Calculated properties

Calculations on Ca2Pd2Ag [Immm] (r²SCAN geometry, a < b < c setting) with r2SCAN + spin-orbit coupling yield a ballistic conductance per unit area across the (001) plane of 0.346 ×10¹⁵ S/m², a ballistic conductance per unit area across the (100) plane of 0.438 ×10¹⁵ S/m², a ballistic conductance per unit area across the (010) plane of 0.463 ×10¹⁵ S/m², a ballistic conductance per unit area across the (110) plane of 0.459 ×10¹⁵ S/m², a ballistic conductance per unit area across the (101) plane of 0.448 ×10¹⁵ S/m² and a ballistic conductance per unit area across the (011) plane of 0.439 ×10¹⁵ S/m².